We ran DFT-r2SCAN on Ba3InNb2O9 (space group P-3m1) and found that its indium electric field gradient (V_zz) is -0.87 ×10²¹ V/m², its In-site field-gradient asymmetry parameter is 0.00, its modulus of the indium nuclear quadrupole coupling e²Qq/h is 16.2 MHz and its highest zero-field quadrupole resonance frequency of the In nuclei is 2.69 MHz.
We ran r2SCAN+rVV10 on C27H24FeN2 (space group P1) and found that its iron electric field gradient (V_zz) is 11.5 ×10²¹ V/m² and its Fe-site field-gradient asymmetry parameter is 0.02.
When Cu3SF2 (space group Imm2) is calculated with DFT-r2SCAN, the sulfur electric field gradient (V_zz) is 4.11 ×10²¹ V/m², the S-site field-gradient asymmetry parameter is 0.05, the modulus of the sulfur nuclear quadrupole coupling e²Qq/h is 6.90 MHz, the highest zero-field quadrupole resonance frequency of the S nuclei is 3.45 MHz, the fluorine electric field gradient (V_zz) is 1.76 ×10²¹ V/m² and the F-site field-gradient asymmetry parameter is 0.70.
When Ca2Ni3ZnAs4 (space group P-4m2) is calculated with DFT-r2SCAN, the calcium electric field gradient (V_zz) is 0.79 ×10²¹ V/m², the Ca-site field-gradient asymmetry parameter is 0.56, the modulus of the calcium nuclear quadrupole coupling e²Qq/h is 0.780 MHz, the highest zero-field quadrupole resonance frequency of the Ca nuclei is 0.162 MHz, the zinc electric field gradient (V_zz) is -0.22 ×10²¹ V/m² and the Zn-site field-gradient asymmetry parameter is 0.00.
When Mg2Pd6Au (space group P4_2/mnm) is calculated with DFT-r2SCAN, the magnesium electric field gradient (V_zz) is 0.23 ×10²¹ V/m², the Mg-site field-gradient asymmetry parameter is 0.98, the modulus of the magnesium nuclear quadrupole coupling e²Qq/h is 1.11 MHz and the highest zero-field quadrupole resonance frequency of the Mg nuclei is 0.294 MHz.
When Mg7Ni2In2 (space group Immm) is calculated with DFT-r2SCAN, the nickel electric field gradient (V_zz) is 0.97 ×10²¹ V/m², the Ni-site field-gradient asymmetry parameter is 0.03, the modulus of the nickel nuclear quadrupole coupling e²Qq/h is 3.79 MHz, the highest zero-field quadrupole resonance frequency of the Ni nuclei is 1.90 MHz, the indium electric field gradient (V_zz) is -6.54 ×10²¹ V/m² and the In-site field-gradient asymmetry parameter is 0.29.
When Sc2V4Si5 (space group Ibam) is calculated with DFT-r2SCAN, the scandium electric field gradient (V_zz) is -0.72 ×10²¹ V/m², the Sc-site field-gradient asymmetry parameter is 0.66, the modulus of the scandium nuclear quadrupole coupling e²Qq/h is 3.86 MHz and the highest zero-field quadrupole resonance frequency of the Sc nuclei is 0.789 MHz.
We ran DFT-r2SCAN on MgCu3 (space group I4/mmm) and found that its magnesium electric field gradient (V_zz) is 0.18 ×10²¹ V/m², its Mg-site field-gradient asymmetry parameter is 0.00, its modulus of the magnesium nuclear quadrupole coupling e²Qq/h is 0.860 MHz and its highest zero-field quadrupole resonance frequency of the Mg nuclei is 0.258 MHz.